DFT results

monoclinic Cr₂Rb₂O₇ (C2/c), hole-type charge carriers
functional: HSE06 + SOC
remark: The holes are so heavy that they may hop rather than move in bands, which the calculation assumes
thermopower S with 1e+18 carriers/cm³ at room temperature: 783 μV/K
thermopower S with 1e+19 carriers/cm³ at room temperature: 585 μV/K
thermopower S with 1e+20 carriers/cm³ at room temperature: 386 μV/K
thermopower S with 1e+21 carriers/cm³ at room temperature: 189 μV/K

orthorhombic Y₂SeS₂ (Immm), negative charge carriers (e⁻)
functional: HSE06 + SOC
thermopower S with 1e+18 carriers/cm³ at room temperature: -422 μV/K
thermopower S with 1e+19 carriers/cm³ at room temperature: -230 μV/K
thermopower S with 1e+20 carriers/cm³ at room temperature: -82 μV/K
thermopower S with 1e+21 carriers/cm³ at room temperature: -39 μV/K

elpasolite (AlNaK₂F₆), negative charge carriers (e⁻)
functional: r2SCAN + SOC
thermopower S with 1e+18 carriers/cm³ at room temperature: -414 μV/K
thermopower S with 1e+19 carriers/cm³ at room temperature: -222 μV/K
thermopower S with 1e+20 carriers/cm³ at room temperature: -73 μV/K

monoclinic Ti₄Y₂O₁₁ (C2/c), hole-type charge carriers
functional: r2SCAN + SOC
remark: The holes are so heavy that they may hop rather than move in bands, which the calculation assumes
thermopower S with 1e+18 carriers/cm³ at room temperature: 739 μV/K
thermopower S with 1e+19 carriers/cm³ at room temperature: 540 μV/K
thermopower S with 1e+20 carriers/cm³ at room temperature: 343 μV/K
thermopower S with 1e+21 carriers/cm³ at room temperature: 151 μV/K